Computed values

solid W(C4H6)3 (C4H6 has SMILES C=CC=C), molecular crystal, space group P63/m, 2 formula units per primitive cell, hypothetical packing copied from the Mo analogue, an ordered model of a disordered crystal
functional: rev-vdW-DF2
average tungsten–carbon bond length: 2.307 Å
shortest non-bonded C...H distance between molecules: 2.76 Å
smallest intermolecular H–H separation: 2.29 Å
smallest intermolecular C–C separation: 3.67 Å